{"formula": "Cs2KMoBr6", "sg": "Fm-3m, cubic", "xc": "DFT-HSE06", "electron effective mass [m_e]": 0.67}
{"formula": "TlKS", "sg": "Pnma, orthorhombic", "xc": "DFT-r2SCAN", "electron effective mass [m_e]": 0.59}
{"formula": "Ag2CdSiS3Se", "sg": "Cm, monoclinic", "xc": "WC", "electron effective mass [m_e]": 0.16}
{"formula": "Ge4Te3Se", "sg": "R-3m", "xc": "DFT-HSE06", "remark": "doubtful: the gap is so narrow that the bands may be inverted", "electron effective mass [m_e]": 0.20}
{"formula": "ordered Zn0.5Hg0.5Se", "sg": "Cm, monoclinic", "xc": "DFT-r2SCAN", "electron effective mass [m_e]": 0.05}
{"formula": "In4Al4PNAs6", "sg": "I-42m, tetragonal", "xc": "mBJ", "electron effective mass [m_e]": 0.13}
{"formula": "ordered BaAs2.5P0.5", "sg": "Cm, monoclinic", "xc": "mBEEF", "electron effective mass [m_e]": 0.42}
{"formula": "ordered PbS0.2Te0.8", "sg": "R-3m, rhombohedral", "xc": "DFT-PBEsol", "electron effective mass [m_e]": 0.12}
{"formula": "CsRb3Ge2Cl6Br2", "sg": "Amm2, orthorhombic", "xc": "DFT (LDA)", "remark": "doubtful", "electron effective mass [m_e]": 0.26}
{"formula": "Tl2ZnSnSe4", "sg": "I-42m, tetragonal", "xc": "DFT-r2SCAN", "electron effective mass [m_e]": 0.40}
{"formula": "CdSnZn2Te4", "sg": "I-4, tetragonal", "xc": "DFT (LDA)", "electron effective mass [m_e]": 0.24}
{"formula": "Rb2NiSb2", "sg": "Cmcm", "xc": "DFT-r2SCAN", "electron effective mass [m_e]": 0.28}
{"formula": "AlB2AsPSb", "sg": "Cm, monoclinic", "xc": "LMBJ", "remark": "doubtful", "electron effective mass [m_e]": 0.35}
{"formula": "In2Al3P4As", "sg": "Imm2, orthorhombic", "xc": "DFT-r2SCAN", "remark": "doubtful", "electron effective mass [m_e]": 0.34}
{"formula": "Ag4Hg2SeSI4", "sg": "Cm, monoclinic", "xc": "DFT-HSE06", "electron effective mass [m_e]": 0.26}
{"formula": "BeCuAgCl4", "sg": "I-4, tetragonal", "xc": "TASK", "electron effective mass [m_e]": 0.45}
{"formula": "BiSbS4", "sg": "Cm, monoclinic", "xc": "r²SCAN+D3(BJ)", "electron effective mass [m_e]": 0.53}
{"formula": "ZrMoO4", "sg": "I41/amd, tetragonal", "xc": "DFT-PBEsol", "electron effective mass [m_e]": 0.82}
{"formula": "Zn2HgS3", "sg": "Cmc21, orthorhombic", "xc": "DFT-PBEsol", "electron effective mass [m_e]": 0.12}
{"formula": "ordered In0.2Ga0.8Sb", "sg": "Imm2, orthorhombic", "xc": "DFT-r2SCAN", "remark": "doubtful: the gap is so narrow that the bands may be inverted", "electron effective mass [m_e]": 0.02}
{"formula": "Cs2RbK2LiBi2", "sg": "R3m, rhombohedral", "xc": "DFT-PBEsol", "electron effective mass [m_e]": 0.10}
{"formula": "AsP5", "sg": "Cm, monoclinic", "xc": "r²SCAN+D3(BJ)", "electron effective mass [m_e]": 0.30}
{"formula": "Mg2CdZn2Se5", "sg": "R3m, rhombohedral", "xc": "DFT-r2SCAN", "electron effective mass [m_e]": 0.15}
{"formula": "ScTeI", "sg": "Pmmn", "xc": "HSE06+D3", "remark": "doubtful", "electron effective mass [m_e]": 0.57}